With ωB97X-D3(BJ), we obtain for gaseous PF2Cl⁻ (doublet, anion of: chlorodifluorophosphine) a shortest P-F distance (center to ligand) of 1.611 Å, a longest P-F distance (center to ligand) of 1.687 Å, a P-Cl distance of 2.603 Å, a smallest Cl-P-F angle of 86 degrees, a largest Cl-P-F angle of 177 degrees and a F-P-F angle of 91 degrees. With r2SCAN+rVV10, we obtain for Pca2_1 ZrO<sub>2</sub>:Ca with 3.12% Ca on the cation sublattice and 1.56% compensating plus 1.56% uncompensated V_O on the O sublattice (zero stress, single Zr<sub>31</sub>CaO<sub>62</sub> SQS, single domain, axis 1 ∥ long axis, axis 3 ∥ P (fluorite reference)) (remark: not checked against measurements) an elastic constant C11 of 358 GPa, an elastic constant C22 of 365 GPa, an elastic constant C33 of 360 GPa, an elastic constant C23 of 123 GPa, an elastic constant C13 of 114 GPa and an elastic constant C12 of 145 GPa. With r2SCAN+rVV10, we obtain for the etch step *Hf + *OH + HF(g) + H2O(g) → *Hf-F + H2O(g) + H2O(g) (HF turning OH into H2O, with H2O as the proton's relay) on amorphous HfO<sub>2</sub> (6.7 OH/nm²) (in-plane supercell area: 1.19 nm2) (remark: not checked against measurements; one patch of a glass that a learned potential made) a co-adsorption energy of both molecules before reaction (negative if bound) of -1.75 eV, a reaction energy (from the separated reactants to the separated products) of -0.58 eV, a reaction energy (from the separated reactants to the separated products, at the best site found) of -0.75 eV and a reaction energy (from the separated reactants to the adsorbed products, before desorption) of -1.84 eV. Calculations on a F<sub>i</sub> center in zinc-blende GaAs (q = -1, without phonon-carrier scattering) with r2SCAN + T-matrix and Boltzmann transport (remark: this method missed its lab check on dopants that give free carriers; the defect's scattering is probably a little low) yield a threshold defect concentration (lowering the lattice thermal conductivity at 300 K by 10%) of 7.9e+18 cm⁻³ and a threshold defect concentration (lowering the lattice thermal conductivity at 300 K by 50%) of 1.5e+20 cm⁻³.